DFT results

A substitutional Ru impurity at the Ga site in InGaAl2P4 (Pmm2) (sublattice concentration 1/4) was studied in r2SCAN+rVV10, where its ΔE_sub equals 2.16 eV. A substitutional Bi impurity at the Cu site in CuCr2Te4 (I41/amd) (sublattice concentration 1/4) was studied in HSE06 hybrid DFT, where its ΔE_sub equals 0.85 eV. Ge substituting for Al (next to 2 Al, 4 B and 8 Ru) in Ru4Al3B2 (P4/mmm) (1 in 12) was studied in PET-OMat-S (machine-learned potential), where its ΔE_sub equals 2.15 eV. A substitutional Co impurity at the Cr site in WMo3CrC5 (Amm2) (sublattice concentration 1/5) was studied in r2SCAN meta-GGA, where its ΔE_sub equals 1.70 eV. A substitutional Ga impurity at the Co site (next to 10 Co and 2 Cu) in Co6Cu (C2/m) (sublattice concentration 1/30) was studied in HSE06 hybrid DFT (remark: doubtful: it includes the strain energy of another functional's geometry), where its ΔE_sub equals -0.33 eV. A substitutional Se impurity at the As site (next to 1 Ca, 3 Y and 2 Zr) in CaY2ZrAs4 (P2/m) (sublattice concentration 1/16) was studied in DFT (PBEsol), where its ΔE_sub equals -1.06 eV. Ta substituting for Hf in Hf2TiNbSi8 (C222) (1 in 8) was studied in PET-OMAD-S (machine-learned potential), where its ΔE_sub equals -0.03 eV. Within DFT-LDA, a substitutional In impurity at the Ru site in orthorhombic RuB2 (sublattice concentration 1/8) (remark: doubtful: it includes the strain energy of another functional's geometry) is found to have a ΔE_sub of 5.09 eV.